Computed values

## Ga6PAs5 (C2), neutral As vacancy (site 3 of 3), 36-atom cell, from the pure elements
DFT-r2SCAN results
defect formation energy: 3.8 eV

## HgSnS (P-1), neutral mercury on the tin site, vs. pure elements, 36 atoms/cell
MS0 results
remark: doubtful: it includes the strain energy of another functional's geometry
defect formation energy: 0.6 eV

## CsAgZrF6 (P312), neutral argon interstitial, vs. pure elements, 27 atoms/cell
DFT (LDA) results
remark: doubtful: it includes the strain energy of another functional's geometry
defect formation energy: -0.1 eV

## Cu2SiSe3 (Imm2), neutral vacancy on the selenium sublattice (next to 3 Cu and 1 Si), vs. pure elements, 30 atoms/cell
DFT-PBEsol results
defect formation energy: 2.1 eV

## CdInGaO4 (Cm), neutral vacancy on the oxygen sublattice (next to 1 Cd, 1 Ga and 2 In), vs. pure elements, 28 atoms/cell
DFT (LDA) results
remark: doubtful: it includes the strain energy of another functional's geometry
defect formation energy: 3.6 eV

## Mg2LaSi2 (I4/mmm), neutral vacancy on the magnesium sublattice, vs. pure elements, 25 atoms/cell
DFT-PBEsol results
defect formation energy: 1.5 eV

## RhZnSn (F-43m), neutral Zn interstitial, 24-atom cell, from the pure elements
DFT-PBEsol results
defect formation energy: 0.0 eV

## Sr3PbTe4 (Pmmm), neutral interstitial tellurium, vs. pure elements, 32 atoms/cell
DFT-PBEsol results
defect formation energy: 2.2 eV

## In3GaAl3P7 (Imm2), neutral lithium interstitial, vs. pure elements, 28 atoms/cell
DFT-r2SCAN results
remark: doubtful
defect formation energy: 0.6 eV

## Ir4CuGa3 (I4/mmm), neutral copper on the gallium site (8-fold site), vs. pure elements, 32 atoms/cell
SevenNet-l3i5 (machine-learned potential) results
defect formation energy: 1.1 eV

## Ba4SrCa3 (P4/mmm), neutral Sr-on-Ba antisite, 32-atom cell, from the pure elements
PET-OMat-S (machine-learned potential) results
defect formation energy: 0.0 eV

## MgCu5 (P6/mmm), neutral vacancy on the magnesium sublattice, 36-site supercell, μ_Cu at the Cu-rich limit
DFT (LDA) results
remark: doubtful: it includes the strain energy of another functional's geometry
defect formation energy: 3.2 eV

## ordered Mg0.5Zn1.5LaAl2 (P-4m2), neutral vacancy on the zinc sublattice (4-fold site), vs. pure elements, 30 atoms/cell
N12 results
remark: doubtful: it includes the strain energy of another functional's geometry
defect formation energy: 2.6 eV

## Ta2MoSi2C5 (P3m1), neutral vacancy on the silicon sublattice (site 2 of 2), vs. pure elements, 40 atoms/cell
DFT-HSE06 results
remark: doubtful: it includes the strain energy of another functional's geometry
defect formation energy: 4.7 eV

## CaPb4S5 (Immm), neutral Pb vacancy (site 1 of 2), 30-atom cell, from the pure elements
WC results
remark: doubtful: it includes the strain energy of another functional's geometry
defect formation energy: 2.8 eV

## ordered Sn0.5Ge0.125Si0.375 (R3m), neutral vacancy on the silicon sublattice (next to 3 Ge and 1 Si), vs. pure elements, 32 atoms/cell
DFT-HSE06 results
remark: doubtful: it includes the strain energy of another functional's geometry
defect formation energy: 2.0 eV